DFT results

* Cu15Nb2V3S20 [P-42m]: r2SCAN meta-GGA effective mass of electrons 3.10 mₑ